First-principles data

r²SCAN+rVV10 gives Na–O–Si glass (13.3 at.% Na, 60 at.% O and 26.7 at.% Si) (remark: a learned potential made the glass) a κ_min (Cahill-Pohl, 300 K) of 0.93 W/(m K), a high-temperature minimum thermal conductivity (Cahill model) of 1.0 W/(m K), a speed of sound (longitudinal) of 5.04 km/s and a transverse sound velocity of 3.00 km/s.

r²SCAN+rVV10 gives In22.8Ga13.2Al4O60 glass (remark: a learned potential made the glass) a κ_min (Cahill-Pohl, 300 K) of 0.95 W/(m K), a high-temperature minimum thermal conductivity (Cahill model) of 1.1 W/(m K), a speed of sound (longitudinal) of 5.10 km/s and a transverse sound velocity of 2.63 km/s.